Calculated properties

hexagonal LuIrSn (space group P-62m), r2SCAN structure | PBEsol + Boltzmann transport with a constant mean free path (remark: the same calculation in r2SCAN missed its lab check; a component's sign depends on the scattering that is assumed; so anisotropic that a polycrystal's value can lie far from the mean) | ordinary weak-field Hall coefficient at 295 K (negative if electron-like) (field along a) -0.771 ×10⁻¹⁰ m³/C | ordinary weak-field Hall coefficient at 295 K (negative if electron-like) (field along c) 15.1 ×10⁻¹⁰ m³/C | ordinary weak-field Hall coefficient at 295 K (negative if electron-like) (averaged over directions) 4.50 ×10⁻¹⁰ m³/C
monoclinic NbTe2 (space group C2/m), r2SCAN structure, axes b < c < a | HSE06 + Boltzmann transport with a constant relaxation time (remark: the same calculation in r2SCAN missed its lab check on Hall coefficients for a constant mean free path; without dispersion, so weakly bound layers or chains may lie too far apart; so anisotropic that a polycrystal's value can lie far from the mean) | ordinary weak-field Hall coefficient at 295 K (negative if electron-like) (averaged over directions) 3.75 ×10⁻¹⁰ m³/C
PbPt2O4 (space group P-1), r2SCAN structure, axes a < b < c | PBEsol + Boltzmann transport with a constant mean free path (remark: the same calculation in r2SCAN missed its lab check; so anisotropic that a polycrystal's value can lie far from the mean) | ordinary weak-field Hall coefficient at 295 K (negative if electron-like) (averaged over directions) 2.30 ×10⁻¹⁰ m³/C
monoclinic Mg3Co2Ga7 (space group C2/c), r2SCAN structure, axes a < c < b | r²SCAN + Boltzmann transport with a constant mean free path (remark: this method missed its lab check; the bands' parts of the mean Hall coefficient nearly cancel, so unequal scattering could change even its sign; so anisotropic that a polycrystal's value can lie far from the mean) | ordinary weak-field Hall coefficient at 295 K (negative if electron-like) (averaged over directions) 1.03 ×10⁻¹⁰ m³/C
KAu4In2 (space group I4/mcm), r2SCAN structure | PBEsol + Boltzmann transport with a constant mean free path (remark: the same calculation in r2SCAN missed its lab check; so anisotropic that a polycrystal's value can lie far from the mean) | ordinary weak-field Hall coefficient at 295 K (negative if electron-like) (field along a) -1.69 ×10⁻¹⁰ m³/C | ordinary weak-field Hall coefficient at 295 K (negative if electron-like) (field along c) 2.49 ×10⁻¹⁰ m³/C | ordinary weak-field Hall coefficient at 295 K (negative if electron-like) (averaged over directions) -0.294 ×10⁻¹⁰ m³/C
CeCo4B4-type LuRh4B4, r2SCAN structure | LAK + Boltzmann transport with a constant relaxation time (remark: the same calculation in r2SCAN missed its lab check on Hall coefficients for a constant mean free path) | ordinary weak-field Hall coefficient at 295 K (negative if electron-like) (field along a) -0.604 ×10⁻¹⁰ m³/C | ordinary weak-field Hall coefficient at 295 K (negative if electron-like) (field along c) -2.40 ×10⁻¹⁰ m³/C | ordinary weak-field Hall coefficient at 295 K (negative if electron-like) (averaged over directions) -1.20 ×10⁻¹⁰ m³/C
Hf5Ir3 (space group P63/mcm), r2SCAN structure | r²SCAN + spin-orbit coupling + Boltzmann transport with a constant mean free path (remark: the same calculation in r2SCAN missed its lab check; so anisotropic that a polycrystal's value can lie far from the mean) | ordinary weak-field Hall coefficient at 295 K (negative if electron-like) (field along a) 0.936 ×10⁻¹⁰ m³/C | ordinary weak-field Hall coefficient at 295 K (negative if electron-like) (field along c) -16.9 ×10⁻¹⁰ m³/C | ordinary weak-field Hall coefficient at 295 K (negative if electron-like) (averaged over directions) -5.02 ×10⁻¹⁰ m³/C
rock-salt niobium(IV) carbide, r2SCAN structure | PBEsol + Boltzmann transport with a constant relaxation time (remark: the same calculation in r2SCAN missed its lab check on Hall coefficients for a constant mean free path) | ordinary weak-field Hall coefficient at 295 K (negative if electron-like) -0.869 ×10⁻¹⁰ m³/C
CaCu2Ge2 (space group I4/mmm), r2SCAN structure | LAK + Boltzmann transport with a constant relaxation time (remark: the same calculation in r2SCAN missed its lab check on Hall coefficients for a constant mean free path) | ordinary weak-field Hall coefficient at 295 K (negative if electron-like) (field along a) 0.530 ×10⁻¹⁰ m³/C | ordinary weak-field Hall coefficient at 295 K (negative if electron-like) (field along c) -0.455 ×10⁻¹⁰ m³/C | ordinary weak-field Hall coefficient at 295 K (negative if electron-like) (averaged over directions) 0.202 ×10⁻¹⁰ m³/C
tetragonal Nb4CuSi (space group P4/mcc), r2SCAN structure | PBEsol + Boltzmann transport with a constant mean free path (remark: the same calculation in r2SCAN missed its lab check; the mean Hall coefficient's sign depends on the scattering that is assumed; so anisotropic that a polycrystal's value can lie far from the mean) | ordinary weak-field Hall coefficient at 295 K (negative if electron-like) (field along a) -0.167 ×10⁻¹⁰ m³/C | ordinary weak-field Hall coefficient at 295 K (negative if electron-like) (field along c) 2.96 ×10⁻¹⁰ m³/C | ordinary weak-field Hall coefficient at 295 K (negative if electron-like) (averaged over directions) 0.876 ×10⁻¹⁰ m³/C
antiperovskite Ti3AlN, r2SCAN structure | PBEsol + Boltzmann transport with a constant relaxation time (remark: the same calculation in r2SCAN missed its lab check on Hall coefficients for a constant mean free path; the lattice has imaginary phonons at 295 K in one or more functionals) | ordinary weak-field Hall coefficient at 295 K (negative if electron-like) 7.81 ×10⁻¹⁰ m³/C
cubic CaTl3 (space group Pm-3m), r2SCAN structure | r²SCAN + Boltzmann transport with a constant mean free path (remark: this method missed its lab check; the bands' parts of the mean Hall coefficient nearly cancel, so unequal scattering could change even its sign) | ordinary weak-field Hall coefficient at 295 K (negative if electron-like) -1.35 ×10⁻¹⁰ m³/C